DFT results

(041)-oriented ordered In0.9375Al0.0625Sb surface in Cm, monoclinic by r2SCAN+rVV10 -> γ_surf 0.5 J m-2
(311)-oriented half-Heusler LiGaSn surface by r2SCAN -> γ_surf 0.9 J m-2
(001)-oriented Cu2CdSiTeSe3 surface in Cm, monoclinic by r2SCAN (remark: may be polar) -> γ_surf 0.7 J m-2
(111)-oriented Pt6CuSn surface in Fm-3m, cubic by r2SCAN -> γ_surf 1.5 J m-2